Calculated properties

Formula; Theory; Remark; Forward activation barrier from the adsorbed reactant [eV]
COOH* → CO* + OH* on Rh(100); r2SCAN+rVV10//rev-vdW-DF2; "the same calculation in rev-vdW-DF2 missed its lab check; the saddle is mainly another motion than the bond's breaking"; 0.66